wurtzite cadmium sulfide (P63mc) by revPBE+D3(BJ) (remark: doubtful: it includes the strain energy of another functional's geometry) => energy relative to the zinc blende structure -1.79 meV/atom